First-principles data

Task: estimate the a learned potential, quasi-harmonic to first order, on a structure that the potential relaxed and DFT didn't result for CrB-type YSi (Cmcm).
Answer: MLIP-predicted CLTE at room temperature, averaged over the three axes 9.0 ×10⁻⁶ K⁻¹, average coefficient of linear thermal expansion between 300 and 1000 K from a machine-learned interatomic potential 9.7 ×10⁻⁶ K⁻¹, MLIP-predicted mode-averaged Gruneisen parameter at room temperature 1.48, αV KT (300 K, ML potential) 2.61 MPa/K, linear thermal expansion coefficient along the a axis at room temperature from a machine-learning potential 6.2 ×10⁻⁶ K⁻¹ and MLIP-predicted axial thermal expansion coefficient αb at room temperature 10.0 ×10⁻⁶ K⁻¹

Task: estimate the a learned potential, quasi-harmonic to first order, on a structure that the potential relaxed and DFT didn't result for Mg2TiRh3 (Cmmm, no. 65).
Answer: MLIP-predicted CLTE at room temperature, averaged over the three axes 10.0 ×10⁻⁶ K⁻¹, average coefficient of linear thermal expansion between 300 and 1000 K from a machine-learned interatomic potential 10.7 ×10⁻⁶ K⁻¹, MLIP-predicted mode-averaged Gruneisen parameter at room temperature 1.71, αV KT (300 K, ML potential) 4.45 MPa/K, linear thermal expansion coefficient along the a axis at room temperature from a machine-learning potential 9.8 ×10⁻⁶ K⁻¹ and MLIP-predicted axial thermal expansion coefficient αb at room temperature 9.5 ×10⁻⁶ K⁻¹